TASK predicts that LaI3 (Cmcm) has a calculated excess of the least direct gap over the band gap in TASK of 0.12 eV.
r2SCAN gives pyrochlore NaTaO₃ a density of 5.94 g/cm³, an energy above competing phases of 107 meV/atom and a cohesive energy of 6.30 eV/atom. When NaTaO3 (Pnma) is measured, the density is 7.127 g/cm³ (single crystal).